According to r2SCAN+rVV10, Na2H4TeO6 (space group C2/c, No. 15) has a gap slope with pressure of 59.9 meV/GPa, a theoretical gap slope with log volume of -2.66 eV, a theoretical least direct gap slope with log volume of -2.63 eV and a hydrostatic bulk modulus of 44.3 GPa. According to r2SCAN meta-GGA, HfTiFeCo (space group F-43m) has an interband ε2 (0.5 eV) of 34, an interband ε2 (0.75 eV) of 14, an interband ε2 (1 eV) of 16, an interband ε2 (1.25 eV) of 16, an interband ε2 (1.5 eV) of 19 and an interband ε2 (2 eV) of 23. According to r2SCAN+rVV10, CeNBr (space group P4/nmm) has a field gradient Vzz (Ce) of 14.7 ×10²¹ V/m², a field gradient's asymmetry (Ce) of 0.00, a field gradient Vzz (N) of 0.41 ×10²¹ V/m², a field gradient's asymmetry (N) of 0.00, a quadrupole coupling size (N) of 0.203 MHz and a highest NQR line (N) of 0.152 MHz. According to r2SCAN meta-GGA, intermetallic MnCo5Ga6 (space group Immm, No. 71) has a mean Bader charge (Mn) of 0.42 e, a mean Bader charge (Co) of -0.34 e and a mean Bader charge (Ga) of 0.22 e. According to r2SCAN meta-GGA, intermetallic Ca4MgIn5 (space group P4/mmm, No. 123) has a nearest neighbours (Mg–In) of 3.11 Å and a nearest neighbours (Ca–In) of 3.30 Å. According to r2SCAN+rVV10, C14H14N4 (space group P-1) has a distance to the next valence band of 0.00 eV. At the r2SCAN meta-GGA level, TaCo4B2 (tantalum cobalt boride) (space group Cmmm, No. 65) shows a quadrupole coupling size (B) of 0.327 MHz and a highest NQR line (B) of 0.165 MHz. At the HSE06 hybrid DFT level, ZnMnSi4O10 (space group P4/ncc, No. 130) shows a theoretical least direct gap of 4.35 eV. At the r2SCAN meta-GGA level, intermetallic LaPd6Al12 (space group R-3m, No. 166) shows a colour CIELAB (L*) of 81, a colour CIELAB (a*) of -1, a colour CIELAB (b*) of -1 and a colour CIELAB (C*) of 1. According to r2SCAN meta-GGA, CaRu(PO4)2 (space group C2/m) has an electron mass (along a) of 7.0 m_e and an electron mass (along b) of 15 m_e. At the r2SCAN meta-GGA level, Ni14GaSb (nickel gallium antimonide) (space group P4/mmm, No. 123) shows a magnetisation of 0.51 T and a spin polarisation at Fermi level of -76 %. At the r2SCAN meta-GGA level, TaFe2Pd (space group P4/mmm) shows a magnetic moment of 0.7 μB/atom. At the r2SCAN meta-GGA level, V6InSi (vanadium indium silicide) (space group Pm-3, No. 200) shows a colour CIELAB (L*) of 81, a colour CIELAB (a*) of 0.00, a colour CIELAB (b*) of 1 and a colour CIELAB (C*) of 1. At the r2SCAN+rVV10 level, Cs2Ac2PaSe6 (cesium actinium protactinium selenide) (space group C2/m, No. 12) shows a formation energy of -2.0 eV/atom. At the r2SCAN meta-GGA level, intermetallic ZrPd8Al2 (space group Immm, No. 71) shows a resistivity times mean free path along worst axis of 18.7 ×10⁻¹⁶ Ω m². According to HSE06 hybrid DFT, Na4MgSi2Te6 (space group C2, No. 5) has a theoretical least direct gap of 2.62 eV, a theoretical band gap with spin-orbit coupling of 2.42 eV and a theoretical least direct gap with spin-orbit coupling of 2.49 eV. At the r2SCAN meta-GGA level, Sr3PdSi2 (strontium palladium silicide) (space group P2_1/c, No. 14) shows an electrons per atom (filled shells, Pd 4d) of 9.5, a band centre from the valence band top (filled shells, Pd 4d) of -2.93 eV, an electrons per atom (filled shells, Si 3p) of 3.8 and a band centre from the valence band top (filled shells, Si 3p) of -1.76 eV. According to r2SCAN+U, Cr4O3F9 (space group P1, No. 1) has an electron density of states mass of 5.4 m_e, an effective density of conduction states at 300 K of 3.2e+20 per cm³, a distance to the next conduction band of its spin of 0.32 eV, a distance to the conduction bottom of the other spin of 1.53 eV, a hole mass of 7.4 m_e and a hole density of states mass of 7.6 m_e. At the HSE06 hybrid DFT level, Lu2NiTiO6 (lutetium nickel titanium oxide) (space group R-3, No. 148) shows a theoretical band gap of 4.5 eV. According to r2SCAN meta-GGA, intermetallic Pd9CuIn2 (space group P4/mmm, No. 123) has a mean interband ε2 from 800 to 2500 nm of 46. At the HSE06 hybrid DFT level, Lu2Mo3O12 (lutetium molybdenum oxide) (space group C2/c, No. 15) shows a theoretical band gap of 4.5 eV. At the HSE06 hybrid DFT level, C24H20O4PRe (space group I-4, No. 82) shows a theoretical least direct gap of 4.99 eV, a theoretical band gap with spin-orbit coupling of 4.89 eV and a theoretical least direct gap with spin-orbit coupling of 4.99 eV. According to r2SCAN meta-GGA, SrSnB2S6 (space group R-3, No. 148) has an electron density of states mass of 1.1 m_e, an effective density of conduction states at 300 K of 3e+19 per cm³, a distance to the next conduction band of 1.56 eV, a hole mass of 1.1 m_e, a hole density of states mass of 2.1 m_e and an effective density of valence states at 300 K of 7.7e+19 per cm³. At the r2SCAN meta-GGA level, intermetallic CoPtSn4 (space group P4/mmm, No. 123) shows a states at the Fermi level per eV per atom of its element (Co 3d) of 0.42, a states at the Fermi level per eV per atom of its element (Pt 5d) of 0.087, a states at the Fermi level per eV per atom of its element (Sn 5s) of 0.048 and a states at the Fermi level per eV per atom of its element (Sn 5p) of 0.19. According to r2SCAN+rVV10, the 121Sb Mössbauer spectrum of Na4BaSb2 (sodium barium antimonide) (space group R-3m, No. 166) has an isomer shift against InSb (Sb) of 1.26 mm/s, a quadrupole coupling (Sb) of -1.11 mm/s, a field gradient Vzz (Sb) of 2.54 ×10²¹ V/m² and a field gradient's asymmetry (Sb) of 0.00. At the r2SCAN+U+rVV10 level, Cu2AsCl6 (space group C2/c, No. 15) shows a volume of 24 Å³/atom. According to r2SCAN meta-GGA, intermetallic Mn4Ni15In (space group P4/mmm, No. 123) has a formation energy of -0.2 eV/atom. At the r2SCAN meta-GGA level, LaTiS3 (lanthanum titanium sulfide) (space group Pnma, No. 62) shows a nearest neighbours (Ti–S) of 2.39 Å and a nearest neighbours (La–S) of 2.97 Å. At the r2SCAN meta-GGA level, Y6C2PS3 (space group C2/m, No. 12) shows a formation energy of -1.7 eV/atom. According to r2SCAN+rVV10, RbNaCd2Cl6 (space group C2/c) has an energy above hull of 111 meV/atom, a cohesive energy of 2.91 eV/atom and a density of 2.96 g/cm³. According to r2SCAN meta-GGA, intermetallic TaCuAu2 (space group P4/mmm, No. 123) has a shear modulus of 53.5 GPa, a Young's modulus of 146 GPa, a Poisson ratio of 0.37, a density of 16.7 g/cm³, a hydrostatic bulk modulus of 182 GPa and a universal anisotropy index of 2.7. At the r2SCAN+U+rVV10 level, K2NaVBr6 (space group Fm-3m) shows a theoretical band gap of 1.5 eV.